crystal  system  theory  remark  result
decomposition of chemisorbed or physisorbed AlHCl to surface-bound AlCl and H on Al/Rh-terminated RhAl(110)  -  harmonic transition-state theory on optB88-vdW//rev-vdW-DF2  the same calculation in rev-vdW-DF2 missed its lab check on barriers; a bond is so stretched that an adsorbate may be little more than its pieces  log10 k_f(200 °C) in s⁻¹ 13.0; log10 k_f(300 °C) in s⁻¹ 13.0; log10 k_f(400 °C) in s⁻¹ 13.0
reaction cyclo[CCHCHCHCH]* → cyclo[CCCHCHCH]* + H* on Ni/Si-terminated NiSi(111) precovered with 13.0 Si per nm²  surface cell area 1.16 nm²  harmonic transition-state theory on r2SCAN+rVV10//rev-vdW-DF2  the same calculation in rev-vdW-DF2 missed its lab check on clean surfaces' barriers  log10 k_f(200 °C) in s⁻¹ 1.6; log10 k_f(300 °C) in s⁻¹ 3.6; log10 k_f(400 °C) in s⁻¹ 5.1; log10 of the backward rate constant in site⁻¹ s⁻¹ at 300 °C and unit coverages -2.0
the reaction MoO2(NH2)Cl* + H* → MoO2(NH2)* + HCl* on Mo/N-terminated β-Mo2N(001)  -  harmonic transition-state theory on r2SCAN+rVV10//rev-vdW-DF2  the same calculation in rev-vdW-DF2 missed its lab check on barriers; probably too high; only an estimate, as no saddle converged  200 °C forward rate constant per site at unit coverages, log10(k/s⁻¹) -13.6; 300 °C forward rate constant per site at unit coverages, log10(k/s⁻¹) -8.5; 400 °C forward rate constant per site at unit coverages, log10(k/s⁻¹) -4.9; log10 of the backward rate constant in site⁻¹ s⁻¹ at 300 °C and unit coverages 13.1
CH3F* → CH3* + F* on the N-terminated ε-TaN(10-11) surface  -  harmonic transition-state theory on rev-vdW-DF2  this method missed its lab check on barriers; a structure isn't fully relaxed  log10 k_f(200 °C) in s⁻¹ 10.3; log10 k_f(300 °C) in s⁻¹ 10.9; log10 k_f(400 °C) in s⁻¹ 11.3; log10 of the backward rate constant in site⁻¹ s⁻¹ at 300 °C and unit coverages -15.8; log10 of the reactive sticking coefficient at 300 °C 0.0
CH3CH(CH2)CH3 ligand loss from Al(CH3CH(CH2)CH3)Cl* to give AlCl* and CH3CH(CH2)CH3* on the Al-terminated γ-TiAl(110) surface  -  harmonic transition-state theory on optB88-vdW//rev-vdW-DF2  the same calculation in rev-vdW-DF2 missed its lab check on barriers  log10 k_f(200 °C) in s⁻¹ 7.9; log10 k_f(300 °C) in s⁻¹ 8.7; log10 k_f(400 °C) in s⁻¹ 9.2; log10 of the backward rate constant in site⁻¹ s⁻¹ at 300 °C and unit coverages 11.3
loss of one O atom from adsorbed O3 to the Pt(111) surface, leaving O2* and O*  -  harmonic transition-state theory on optB88-vdW//rev-vdW-DF2  the same calculation in rev-vdW-DF2 missed its lab check on barriers; it probably has a faster way to split  log10 k_f(200 °C) in s⁻¹ 11.5; log10 k_f(300 °C) in s⁻¹ 11.7; log10 k_f(400 °C) in s⁻¹ 11.8; log10 of the backward rate constant in site⁻¹ s⁻¹ at 300 °C and unit coverages -1.5; log10 of the reactive sticking coefficient at 300 °C 0.0
CHC(O)CHCO* + O* → CC(O)CHCO* + OH* step on the (10-11) surface of Ru  -  harmonic transition-state theory on rev-vdW-DF2  this method missed its lab check on barriers  200 °C forward rate constant per site at unit coverages, log10(k/s⁻¹) -2.8; 300 °C forward rate constant per site at unit coverages, log10(k/s⁻¹) 0.0; 400 °C forward rate constant per site at unit coverages, log10(k/s⁻¹) 1.9; log10 of the backward rate constant in site⁻¹ s⁻¹ at 300 °C and unit coverages 1.4
Mo(PF3)4(ads) → Mo(PF3)3(ads) + PF3(ads) on Mo3Si(110) with Si termination  -  harmonic transition-state theory on rev-vdW-DF2  this method missed its lab check on barriers  log10 k_f(200 °C) in s⁻¹ 5.1; log10 k_f(300 °C) in s⁻¹ 6.8; log10 k_f(400 °C) in s⁻¹ 8.0; log10 of the backward rate constant in site⁻¹ s⁻¹ at 300 °C and unit coverages -5.1
the reaction CHNH* → CNH* + H* on N/Ti-terminated TiN(100)  -  harmonic transition-state theory on r2SCAN+rVV10//rev-vdW-DF2  the same calculation in rev-vdW-DF2 missed its lab check on barriers  log10 k_f(200 °C) in s⁻¹ -0.8; log10 k_f(300 °C) in s⁻¹ 1.5; log10 k_f(400 °C) in s⁻¹ 3.2; log10 of the backward rate constant in site⁻¹ s⁻¹ at 300 °C and unit coverages 10.8
CH3OH(ads) → CH2OH(ads) + H(ads) on Al-terminated Al3Ti(110)  -  harmonic transition-state theory on RPBE//rev-vdW-DF2  -  log10 k_f(200 °C) in s⁻¹ -5.5; log10 k_f(300 °C) in s⁻¹ -2.4; log10 k_f(400 °C) in s⁻¹ -0.2; log10 of the reactive sticking coefficient at 300 °C -16.7
CH3CH2OH* + Cl* → CH3CH2O* + HCl* step on the (111) surface of Ir  -  harmonic transition-state theory on r2SCAN+rVV10//rev-vdW-DF2  the same calculation in rev-vdW-DF2 missed its lab check on barriers  200 °C forward rate constant per site at unit coverages, log10(k/s⁻¹) -0.9; 300 °C forward rate constant per site at unit coverages, log10(k/s⁻¹) 1.7; 400 °C forward rate constant per site at unit coverages, log10(k/s⁻¹) 3.6; log10 of the backward rate constant in site⁻¹ s⁻¹ at 300 °C and unit coverages 11.6
SiFI* -> SiI* + F* on RhSi(011) with the MnP structure, Si-terminated, in the b < a < c setting  -  harmonic transition-state theory on optB88-vdW//rev-vdW-DF2  the same calculation in rev-vdW-DF2 missed its lab check on barriers  log10 k_f(200 °C) in s⁻¹ 7.2; log10 k_f(300 °C) in s⁻¹ 8.1; log10 k_f(400 °C) in s⁻¹ 8.8; log10 of the backward rate constant in site⁻¹ s⁻¹ at 300 °C and unit coverages 8.5
the reaction cyclo[CH2CH2CH2CH2CH2CH2]* → cyclo[CH2CH2CH2CH2CH2CH]* + H* on Mo(321)  -  harmonic transition-state theory on rev-vdW-DF2  this method missed its lab check on barriers  log10 k_f(200 °C) in s⁻¹ 8.2; log10 k_f(300 °C) in s⁻¹ 9.0; log10 k_f(400 °C) in s⁻¹ 9.6; log10 of the backward rate constant in site⁻¹ s⁻¹ at 300 °C and unit coverages 1.4; log10 of the reactive sticking coefficient at 300 °C -0.8
decomposition of chemisorbed or physisorbed SiClF to surface-bound SiCl and F on Co/Si-terminated CoSi(100)  -  harmonic transition-state theory on r2SCAN+rVV10//rev-vdW-DF2  the same calculation in rev-vdW-DF2 missed its lab check on barriers; the slab's lower magnetic state isn't used  log10 k_f(200 °C) in s⁻¹ 5.4; log10 k_f(300 °C) in s⁻¹ 6.7; log10 k_f(400 °C) in s⁻¹ 7.6; log10 of the backward rate constant in site⁻¹ s⁻¹ at 300 °C and unit coverages 9.2
reaction Rh(CH2CHCHCH2)(Cp)* + O* → Rh(CH2CHCHCH2)* + cyclo[CH(O)CHCHCHCH]* on Rh(111)  -  harmonic transition-state theory on rev-vdW-DF2  this method missed its lab check on barriers; a lower path, on which other bonds change too, may exist; only an estimate, as no saddle converged  200 °C forward rate constant per site at unit coverages, log10(k/s⁻¹) -3.4; 300 °C forward rate constant per site at unit coverages, log10(k/s⁻¹) -0.6; 400 °C forward rate constant per site at unit coverages, log10(k/s⁻¹) 1.3; log10 of the backward rate constant in site⁻¹ s⁻¹ at 300 °C and unit coverages 3.5
H2O* + Cl* → HCl* + OH* step on the (111) surface of Ni  -  harmonic transition-state theory on RPBE//rev-vdW-DF2  -  200 °C forward rate constant per site at unit coverages, log10(k/s⁻¹) 0.9; 300 °C forward rate constant per site at unit coverages, log10(k/s⁻¹) 3.0; 400 °C forward rate constant per site at unit coverages, log10(k/s⁻¹) 4.5; log10 of the backward rate constant in site⁻¹ s⁻¹ at 300 °C and unit coverages 12.4
CHC(ads) → C2(ads) + H(ads) on Si-terminated CoSi2(111)  -  harmonic transition-state theory on RPBE//rev-vdW-DF2  -  log10 k_f(200 °C) in s⁻¹ -0.8; log10 k_f(300 °C) in s⁻¹ 1.7; log10 k_f(400 °C) in s⁻¹ 3.4; log10 of the backward rate constant in site⁻¹ s⁻¹ at 300 °C and unit coverages 5.2
the reaction TaF5* + AlH3* → AlH3F* + TaF4* on Al-terminated Al3Ta(110)  -  harmonic transition-state theory on RPBE//rev-vdW-DF2  -  200 °C forward rate constant per site at unit coverages, log10(k/s⁻¹) 9.9; 300 °C forward rate constant per site at unit coverages, log10(k/s⁻¹) 10.5; 400 °C forward rate constant per site at unit coverages, log10(k/s⁻¹) 11.0; log10 of the backward rate constant in site⁻¹ s⁻¹ at 300 °C and unit coverages 7.9
the reaction Ru(CH3NC(CH3)NCH2)(Me-amd)(CO)2* → Ru(Me-amd)(CO)2* + CH3NC(CH3)NCH2* on Ru/Si-terminated CsCl-type RuSi(110)  Me-amd: N,N'-dimethylacetamidinate  harmonic transition-state theory on rev-vdW-DF2  this method missed its lab check on barriers  log10 k_f(200 °C) in s⁻¹ 4.0; log10 k_f(300 °C) in s⁻¹ 5.7; log10 k_f(400 °C) in s⁻¹ 7.0; log10 of the backward rate constant in site⁻¹ s⁻¹ at 300 °C and unit coverages -2.3
Al(N(CH3)2)(Me-amd)_ad → Al(Me-amd)_ad + N(CH3)2_ad on an IrAl(110) slab with a mixed Al/Ir top layer  Me-amd: N,N'-dimethylacetamidinate  harmonic transition-state theory on rev-vdW-DF2  this method missed its lab check on barriers  log10 k_f(200 °C) in s⁻¹ 3.2; log10 k_f(300 °C) in s⁻¹ 5.0; log10 k_f(400 °C) in s⁻¹ 6.3; log10 of the backward rate constant in site⁻¹ s⁻¹ at 300 °C and unit coverages 7.7
CH2OH* → CH2* + OH* on Al/Co-terminated CoAl(110)  -  harmonic transition-state theory on optB88-vdW//rev-vdW-DF2  the same calculation in rev-vdW-DF2 missed its lab check on barriers  log10 k_f(200 °C) in s⁻¹ 12.6; log10 k_f(300 °C) in s⁻¹ 12.7; log10 k_f(400 °C) in s⁻¹ 12.7; log10 of the backward rate constant in site⁻¹ s⁻¹ at 300 °C and unit coverages 3.4
the reaction BHN(C(CH3)(NCH(CH3)2))(CH(CH3)2)* → BN(C(CH3)(NCH(CH3)2))(CH(CH3)2)* + H* on Co(0001)  -  harmonic transition-state theory on r2SCAN+rVV10//rev-vdW-DF2  the same calculation in rev-vdW-DF2 missed its lab check on barriers; its magnetic state may differ from rev-vdW-DF2's  log10 k_f(200 °C) in s⁻¹ 6.0; log10 k_f(300 °C) in s⁻¹ 7.1; log10 k_f(400 °C) in s⁻¹ 7.9; log10 of the backward rate constant in site⁻¹ s⁻¹ at 300 °C and unit coverages 4.2
decomposition of chemisorbed or physisorbed AlClF to surface-bound AlCl and F on Al/Ni-terminated NiAl(110)  -  harmonic transition-state theory on optB88-vdW//rev-vdW-DF2  the same calculation in rev-vdW-DF2 missed its lab check on barriers  log10 k_f(200 °C) in s⁻¹ 5.0; log10 k_f(300 °C) in s⁻¹ 6.4; log10 k_f(400 °C) in s⁻¹ 7.4; log10 of the backward rate constant in site⁻¹ s⁻¹ at 300 °C and unit coverages 12.4
loss of one O atom from adsorbed MoO2I2 to the surface, forming MoOI2* and O*, on Si-terminated MoSi2(112) in the tetragonal phase  -  harmonic transition-state theory on r2SCAN+rVV10//rev-vdW-DF2  the same calculation in rev-vdW-DF2 missed its lab check on barriers; the surface itself rearranges  log10 k_f(200 °C) in s⁻¹ 8.9; log10 k_f(300 °C) in s⁻¹ 9.5; log10 k_f(400 °C) in s⁻¹ 10.0; log10 of the backward rate constant in site⁻¹ s⁻¹ at 300 °C and unit coverages 3.2; log10 of the reactive sticking coefficient at 300 °C 0.0